[HSE06-D3(BJ)//r²SCAN+rVV10] fluorinated m-ZrO2(-111) with 18.0 F/nm², reaction Zr* + 4 F* + 2 H2O(g) → Zr vacancy + ZrF2(OH)2(g) + 2 HF(g) at a top Zr atom (originally bonded to 6 F; already out on the surface, 6.4 Å from its lattice site), rebuilt surface structure, A_cell = 1.33 nm² (remark: r2SCAN+rVV10 missed its lab check on which materials etch; the surface has many rebuilt forms, and lower ones may exist; the surface is metastable, as it has a lower form): ΔE_overall per atom removed = 3.47 eV
[ωB97M-V//r²SCAN+rVV10] defective α-AlF3(01-12) surface with one AlF3 added as an ad-unit, reaction Al* + 3 F* + 3 CF3COOH(g) → Al(CF3COO)3(g) + 3 HF(g) at the added Al atom (originally bonded to 5 F), cell area 1.92 nm² (remark: r2SCAN+rVV10 missed its lab check on which materials etch): ΔE_overall per atom removed = 3.27 eV
[HSE06-D3(BJ)//r²SCAN+rVV10] HfF4(100) + 1 HfF4 unit, reaction Hf* + 4 F* + 4 CH3OH(g) → Hf(OCH3)4(g) + 4 HF(g) at the added Hf atom (originally bonded to 6 F), cell area 1.52 nm² (remark: r2SCAN+rVV10 missed its lab check on which materials etch): ΔE_overall per atom removed = 3.39 eV
[r²SCAN+rVV10] SnF4(001) facet, reaction Sn* + 4 F* + 3 NH3(g) → Sn vacancy + SnF(NH2)3(g) + 3 HF(g) at a top Sn atom (originally bonded to 6 F), cell area 1.65 nm² (remark: this method missed its lab check on which materials etch): ΔE_overall per atom removed = 6.04 eV